Calculated properties

LaBO3 (space group Pnma) was studied in DFT (PBE), where its net magnetization equals 0.00 μB/atom.